First-principles data

When ZnIr2Ni5 (Fmm2) is calculated with r2SCAN with spin–orbit coupling, the Ir orbital moment for magnetization along the b axis is 0.056 μB and the μ_orb of Ir (spins ∥ c) is 0.098 μB.
When CrAl2S4 (I-4) is calculated with r2SCAN with spin–orbit coupling, the Cr orbital magnetic moment (spin quantization axis along [0 0.05 1]) is -0.035 μB and the orbital moment per Cr atom (M ∥ a) is -0.010 μB.
We ran r2SCAN with spin–orbit coupling on GaPdRuMn (F-43m) and found that its Ga orbital magnetic moment (spin quantization axis along [110]) is -0.001 μB.
We ran r2SCAN with spin–orbit coupling on Al5Ni2Mn (I4/mmm) and found that its μ_orb of Mn (spins ∥ c) is 0.014 μB and its orbital moment per Mn atom (M ∥ a) is 0.015 μB.